DFT results

| Compound | Space group | Case | Functional | Remark | Result | experiment |
|---|---|---|---|---|---|---|
| cubic SnSiO3 | Pm-3m, cubic | - | GGA-PBE | - | elastic constant C44 192.8 GPa; Poisson's ratio (Hill average) 0.259; longitudinal speed of sound in a polycrystal 7.527 km/s; transverse speed of sound in a polycrystal 4.293 km/s; elastic Debye temperature 654.4 K | - |
| AuCuSnBi | P3m1 | - | MACE-MPA-0 (machine-learned potential) | - | elastic constant C44 22.11 GPa; Poisson's ratio (Hill average) 0.382; longitudinal speed of sound in a polycrystal 2.939 km/s; transverse speed of sound in a polycrystal 1.283 km/s; elastic Debye temperature 152.0 K | - |
| TaNb2MoCo8 | R3m | - | MACE-MPA-0 (machine-learned potential) | - | elastic constant C44 74.63 GPa | - |
| LuAgZnP2 | P3m1 | - | PET-MAD-S 1.6 (machine-learned potential) | - | elastic constant C44 6.60 GPa; Poisson's ratio (Hill average) 0.398; longitudinal speed of sound in a polycrystal 4.004 km/s; transverse speed of sound in a polycrystal 1.645 km/s; elastic Debye temperature 209.1 K | - |
| trigonal In6N3P2As | P3m1, trigonal | - | MACE-MPA-0 (machine-learned potential) | - | elastic constant C44 20.22 GPa; Poisson's ratio (Hill average) 0.339; Vickers hardness (empirical estimate) 4.068 GPa; longitudinal speed of sound in a polycrystal 4.427 km/s; transverse speed of sound in a polycrystal 2.183 km/s; elastic Debye temperature 263.5 K | - |
| tetragonal TaZrCN | P4/mmm, tetragonal | - | PET-MAD-S 1.6 (machine-learned potential) | - | elastic constant C44 117.2 GPa; Poisson's ratio (Hill average) 0.235; longitudinal speed of sound in a polycrystal 6.356 km/s; transverse speed of sound in a polycrystal 3.740 km/s; elastic Debye temperature 543.0 K | - |
| tetragonal SnSi2Ge3 | I-4m2, tetragonal | - | SevenNet-l3i5 (machine-learned potential) | - | elastic constant C44 30.41 GPa | - |
| trigonal Al2GaAs2Sb | P3m1, trigonal | - | PET-OMAD-S (machine-learned potential) | - | elastic constant C44 28.84 GPa; Poisson's ratio (Hill average) 0.269; Vickers hardness (empirical estimate) 4.858 GPa; longitudinal speed of sound in a polycrystal 4.809 km/s; transverse speed of sound in a polycrystal 2.705 km/s; elastic Debye temperature 306.9 K | - |
| HfRuN2 | P4/mmm | - | PET-OMat-S (machine-learned potential) | - | elastic constant C44 86.90 GPa; Poisson's ratio (Hill average) 0.298; longitudinal speed of sound in a polycrystal 6.009 km/s; transverse speed of sound in a polycrystal 3.223 km/s; elastic Debye temperature 484.5 K | - |
| tetragonal copper monoxide | P4_2/mmc, tetragonal | same cell size and shape as AgO | GGA-PBEsol | - | elastic constant C44 -19.00 GPa | - |
| rhombohedral GaB4N3As2 | R3m, rhombohedral | - | PET-MAD-S 1.6 (machine-learned potential) | - | elastic constant C44 82.51 GPa | - |
| hexagonal CaCuP | P-62m, hexagonal | - | GGA-PBEsol | - | elastic constant C44 60.93 GPa; Poisson's ratio (Hill average) 0.262; longitudinal speed of sound in a polycrystal 5.787 km/s; transverse speed of sound in a polycrystal 3.285 km/s; elastic Debye temperature 424.2 K | - |
| delafossite AgInO2 | R-3m | - | MACE-MPA-0 (machine-learned potential) | - | elastic constant C44 16.68 GPa; Poisson's ratio (Hill average) 0.348 | - |
| trigonal B3NPAs | P3m1, trigonal | - | PET-MAD-S 1.6 (machine-learned potential) | - | elastic constant C44 133.0 GPa; Poisson's ratio (Hill average) 0.270; Vickers hardness (empirical estimate) 15.51 GPa; longitudinal speed of sound in a polycrystal 8.989 km/s; transverse speed of sound in a polycrystal 5.047 km/s; elastic Debye temperature 764.7 K | - |
| trigonal B2NP | P3m1, trigonal | - | GGA-PBEsol | - | elastic constant C44 167.5 GPa; Poisson's ratio (Hill average) 0.166; Vickers hardness (empirical estimate) 29.08 GPa; longitudinal speed of sound in a polycrystal 12.30 km/s; transverse speed of sound in a polycrystal 7.781 km/s; elastic Debye temperature 1240 K | - |
| trigonal ZnHgCdSe3 | P3m1, trigonal | - | GGA-PBE | doubtful | elastic constant C44 14.91 GPa; Poisson's ratio (Hill average) 0.345; longitudinal speed of sound in a polycrystal 3.345 km/s; transverse speed of sound in a polycrystal 1.625 km/s; elastic Debye temperature 179.0 K | - |
| wurtzite mercury(II) sulfide | P6_3mc, hexagonal | initial structure: wurtzite | Stillinger-Weber (force field) | - | elastic constant C44 21.88 GPa; energy relative to the P63mc (form 1) structure 0.00 meV/atom; Poisson's ratio (Hill average) 0.342; longitudinal speed of sound in a polycrystal 3.623 km/s; transverse speed of sound in a polycrystal 1.776 km/s; elastic Debye temperature 202.7 K | HgS (cinnabar, P3121): longitudinal speed of sound 2.4 km/s, transverse speed of sound 1.27 km/s; HgS (phase not stated): Debye temperature 152 K (calorimetric, extrapolated to 0 K) |
| cubic calcium thioaluminate | Fd-3m, cubic | - | vdW-DF-cx | - | elastic constant C44 31.44 GPa; Poisson's ratio (Hill average) 0.417 | - |
| wurtzite InP | P63mc | - | GFN1-xTB (tight binding) | - | elastic constant C44 20.45 GPa | - |
| TaNb6C7 | P-6m2 | - | PET-MAD-S 1.6 (machine-learned potential) | - | elastic constant C44 17.37 GPa | - |
| rhombohedral NiCoFe2 | R-3m, rhombohedral | - | MEAM (force field) | - | elastic constant C44 61.03 GPa; Poisson's ratio (Hill average) 0.338; longitudinal speed of sound in a polycrystal 5.873 km/s; transverse speed of sound in a polycrystal 2.905 km/s; elastic Debye temperature 430.8 K | - |
| rhombohedral germanium(II) sulfide | R3m, rhombohedral | - | PET-OMat-S (machine-learned potential) | - | elastic constant C44 34.69 GPa; Poisson's ratio (Hill average) 0.247; longitudinal speed of sound in a polycrystal 4.067 km/s; transverse speed of sound in a polycrystal 2.356 km/s; elastic Debye temperature 281.6 K | - |
| tetragonal SrEuSe2 | P4/mmm, tetragonal | - | SevenNet-0 (machine-learned potential) | - | elastic constant C44 17.36 GPa; Poisson's ratio (Hill average) 0.267; longitudinal speed of sound in a polycrystal 3.688 km/s; transverse speed of sound in a polycrystal 2.079 km/s; elastic Debye temperature 220.7 K | - |
| HfTi4N5 | R-3m | - | PET-OMAD-S (machine-learned potential) | - | elastic constant C44 197.2 GPa | - |